Calculations on AlHfC<sub>2</sub> [P4/mmm, No. 123] (+2.4% [001] uniaxial strain, lateral dimensions fixed) with SCAN yield a calculated band gap of 0.0 eV. Calculations on Cu<sub>4</sub>Rh [C2/m, No. 12] with DFT (LDA) yield a calculated band gap of 0.0 eV. Calculations on MoZr<sub>5</sub>N<sub>6</sub> [P-3m1, No. 164] with HISS yield a calculated band gap of 0.0 eV. With HISS+SOC, we obtain for KLaSrSSe<sub>2</sub> [Cmcm, No. 63] a calculated band gap of 3.2 eV. Calculations on Mg4SSeTe2 [Amm2] with DFT (PBEsol) yield a calculated band gap of 1.8 eV. With M06-SX, we obtain for Zn<sub>2</sub>ZrSb [I-4m2, No. 119] a calculated band gap of 0.0 eV. With HSE06+D3(BJ), we obtain for ordered VI<sub>0.25</sub>Br<sub>1.75</sub> [P3m1, No. 156] (remark: not the ground state) a calculated band gap of 3.8 eV. With HSE12, we obtain for RbAg2AuS2 [C2/m] a calculated band gap of 3.0 eV.